Computed values

With r²SCAN, we obtain for Cl2 O7 Sm2 Ta2 in C2/m a ratio of bulk modulus to shear modulus of 2.24, a longitudinal wave velocity of 5.52 km/s, a shear sound velocity of 2.92 km/s, a Debye velocity of 3.26 km/s, a Debye temperature θ$_{D}$ of 399 K and a minimum lattice contribution to the thermal conductivity of 1.1 W/m·K.
Calculations on Br1 Mo1 Se4 in P$\bar{1}$ with HSE yield a theoretical E$_{g}$^dir of 1.95 eV and a bandgap calculated with spin–orbit coupling (SOC) of 1.78 eV.
Calculations on Fe2 Ge4 Sc3 in P$\bar{1}$ with r²SCAN yield an elastic modulus c$_{45}$ of -0.3 GPa, an elastic modulus c$_{46}$ of 3.8 GPa and an elastic modulus c$_{56}$ of 9.8 GPa.
Calculations on Cs2 K1 O7 Pa2 in I4/mmm with r²SCAN yield a shortest Pa–O bond length of 2.02 Å, a shortest K–O bond length of 3.05 Å and a shortest Cs–O bond length of 3.14 Å.
With r²SCAN, we obtain for Ni5Ir4 in I4/mmm an elastic modulus c$_{11}$ of 460 GPa, an elastic modulus c$_{12}$ of 108 GPa, an elastic modulus c$_{13}$ of 199 GPa, an elastic modulus c$_{33}$ of 433 GPa, an elastic modulus c$_{44}$ of 164 GPa and an elastic modulus c$_{66}$ of 79.3 GPa.
With r²SCAN, we obtain for Sc4Pd3Ag in P4/mmm a shortest Sc–Pd bond length of 2.86 Å and a shortest Sc–Ag bond length of 2.90 Å.
Calculations on C15H16O4 in P21 with r²SCAN+SOC yield a valence-band spin splitting of 0.00 meV and a SOC-induced conduction-band spin splitting of 0.00 meV.
With r²SCAN+rVV10, we obtain for C8H10O5 in P21 an elastic modulus c$_{44}$ of 8.8 GPa, an elastic modulus c$_{55}$ of 9.5 GPa, an elastic modulus c$_{66}$ of 6.7 GPa, an elastic modulus c$_{15}$ of -3.4 GPa, an elastic modulus c$_{25}$ of -0.2 GPa and an elastic modulus c$_{35}$ of 1.2 GPa.
With r²SCAN+rVV10, we obtain for Bi1 Mg1 Y2 in P4/mmm an average Bader volume per Y atom of 21.2 Å^3, an average Bader volume per Mg atom of 25.7 Å^3 and an average Bader volume per Bi atom of 41.7 Å^3.
Calculations on Ba(SCN)Cl·H$_{2}$O in Pnma with r²SCAN+rVV10 yield an EFG V$_{zz}$ (O) of -15.1 ×10²¹ V/m², an asymmetry parameter of the electric field gradient at O of 0.74, an abs(C$_{Q}$) for O of 9.38 MHz, a highest NQR transition frequency for O of 2.59 MHz, an EFG V$_{zz}$ (N) of -4.43 ×10²¹ V/m² and an asymmetry parameter of the electric field gradient at N of 0.06.
Calculations on As2 Au1 Ba2 Pt1 in P$\bar{6}$m2 with r²SCAN+rVV10 yield an E$_{f}$ of -1.1 eV/atom.
Calculations on As2 Co2 Sr1 in I4/mmm with r²SCAN+SOC yield a Co orbital moment for magnetization along [1 $\bar{1}$ 0] of 0.065 μB and an orbital moment μ$_{L}$ of Co for spins parallel to the c axis of 0.047 μB.
Calculations on Cd1 F6 Li1 Zn1 in P4$_{2}$nm with r²SCAN yield an EFG V$_{zz}$ (Li) of -0.07 ×10²¹ V/m², an asymmetry parameter of the electric field gradient at Li of 0.09, an abs(C$_{Q}$) for Li of 0.072 MHz, a highest NQR transition frequency for Li of 0.036 MHz, an EFG V$_{zz}$ (Cd) of 2.68 ×10²¹ V/m² and an asymmetry parameter of the electric field gradient at Cd of 0.80.
With r²SCAN+SOC, we obtain for Bi3 In1 S6 in R3m a r²SCAN energy gap with spin-orbit interaction of 0.59 eV.
Calculations on KNaAl2Si2 in P4mm with r²SCAN yield an E$_{f}$ of -0.1 eV/atom.
With r²SCAN, we obtain for Al1 O1 Sc2 Zr1 in P4/mmm a C$_{abs}$/V of a small sphere in water (400–700 nm) of 15 μm²/μm³ and a C$_{abs}$/V of a small sphere in water (700–1350 nm) of 5.6 μm²/μm³.
With r²SCAN, we obtain for Fe5 Zr1 in P6/mmm an EFG V$_{zz}$ (Zr) of 9.98 ×10²¹ V/m², an asymmetry parameter of the electric field gradient at Zr of 0.00, an abs(C$_{Q}$) for Zr of 42.5 MHz and a highest NQR transition frequency for Zr of 12.7 MHz.
Calculations on Ni1 Pd2 Ti3 in Cmmm with r²SCAN yield a Ti 3d projected DOS at the Fermi level (states/eV per Ti atom) of 1.25, a Ni 3d projected DOS at the Fermi level (states/eV per Ni atom) of 0.75 and a Pd 4d projected DOS at the Fermi level (states/eV per Pd atom) of 0.27.
With r²SCAN, we obtain for Ru1 Si2 Y2 in P4/mbm an average Bader volume per Y atom of 15.0 Å^3, an average Bader volume per Ru atom of 24.2 Å^3 and an average Bader volume per Si atom of 20.7 Å^3.
With r²SCAN, we obtain for Au2 Pt1 Sc5 in Pbam an unscreened free-carrier plasma energy ħω_p of 2.18 eV, a smallest principal Drude plasma energy ħω_p of 1.37 eV, a lowest bulk plasmon energy of 12.47 eV, a localised surface plasmon Q factor (−ε$_{1}$/ε$_{2}$) for 633 nm light of 0.08, a solar absorptance of an opaque sample of 47 % and a luminous transmittance of a 10 nm thick film of 33 %.
With r²SCAN+rVV10, we obtain for C$_{24}$H$_{32}$CuN$_{4}$O$_{6}$ in P$\bar{1}$ a shortest H–O bond length of 0.98 Å, a shortest N–H bond length of 1.04 Å, a shortest H–C bond length of 1.08 Å, a shortest C–O bond length of 1.25 Å, a shortest N–C bond length of 1.32 Å and a shortest N–Cu bond length of 1.96 Å.
Calculations on pyrite-type rhodium ditelluride with r²SCAN (remark: metallic, and in good metals electrons carry most of the heat) yield an electronic contribution to the thermal conductivity at 300 K (Wiedemann–Franz law) of 16 W/m·K, a ratio of bulk modulus to shear modulus of 1.87, a longitudinal wave velocity of 4.52 km/s, a shear sound velocity of 2.52 km/s, a Debye velocity of 2.81 km/s, a Debye temperature θ$_{D}$ of 295 K and a minimum lattice contribution to the thermal conductivity of 0.66 W/m·K.
Calculations on S5 Y2 Zr1 in Cmcm with r²SCAN+rVV10 yield a shortest Zr–S bond length of 2.47 Å and a shortest Y–S bond length of 2.65 Å.
Calculations on C6H10N8S2 in C2/c with r²SCAN+rVV10 yield an E$_{f}$ of 0.1 eV/atom.
Calculations on Fe6 Sn6 Y1 in P6/mmm with r²SCAN yield an EFG V$_{zz}$ (Y) of -0.47 ×10²¹ V/m², an asymmetry parameter of the electric field gradient at Y of 0.00, an EFG V$_{zz}$ (Fe) of 3.22 ×10²¹ V/m² and an asymmetry parameter of the electric field gradient at Fe of 0.68.
Calculations on Ce1 Li1 S4 Zr1 in Imma with r²SCAN yield a net magnetic moment μ of 0.1 Bohr magnetons per atom.
With r²SCAN, we obtain for Co5 Fe2 Hf2 in Fmmm a Hf 5d projected DOS at the Fermi level (states/eV per Hf atom) of 0.55, a Fe 3d projected DOS at the Fermi level (states/eV per Fe atom) of 0.45 and a Co 3d projected DOS at the Fermi level (states/eV per Co atom) of 0.65.
With r²SCAN, we obtain for antiperovskite Sm$_{3}$AlC an imaginary part of the interband dielectric function at 0.5 eV of 30, an imaginary part of the interband dielectric function at 0.75 eV of 29, an imaginary part of the interband dielectric function at 1 eV of 21, an imaginary part of the interband dielectric function at 1.25 eV of 16, an imaginary part of the interband dielectric function at 1.5 eV of 15 and an imaginary part of the interband dielectric function at 2 eV of 20.
With r²SCAN, we obtain for Cu2 Pt5 Rh2 in C2/m an average volume per atom of 14 Å3/atom.
Calculations on the 193Ir Mössbauer resonance in Cu1 Hf1 Ir1 Ti1 in F$\bar{4}$3m with r²SCAN yield an Ir isomer shift relative to Ir metal of 2.21 mm/s and a Mössbauer quadrupole splitting of iridium of 0.00 mm/s.
Calculations on Fe2Ni2PdPt2 in C2/m with r²SCAN yield an elastic modulus c$_{44}$ of 107 GPa, an elastic modulus c$_{55}$ of 64.1 GPa, an elastic modulus c$_{66}$ of 82.5 GPa, an elastic modulus c$_{15}$ of -30.8 GPa, an elastic modulus c$_{25}$ of -6.7 GPa and an elastic modulus c$_{35}$ of 14.8 GPa.
With r²SCAN, we obtain for La2Cu6P3 in P-62m a P 3p electron count per atom (filled states) of 4.0 and a phosphorus 3p band centre (filled states only, Fermi level at zero) of -3.97 eV.